When Pt2S3Se (space group C2/m) is calculated with HSE06+D3, the lattice constant a is 15.16 Å, the lattice constant b is 3.554 Å, the lattice constant c is 11.55 Å, the density is 7.576 g/cm³, the mean distance to the nearest neighbour is 2.388 Å and the β of the conventional cell is 127.2 °.

We ran PBEsol on Mn6Ga5 (space group P6_3/mmc) and found that its density of states within about 0.4 eV of the Fermi level is 0.743 states/eV per atom, its spin polarisation near the Fermi level is 20.69 % and its largest spin moment on one atom is 2.343 μB.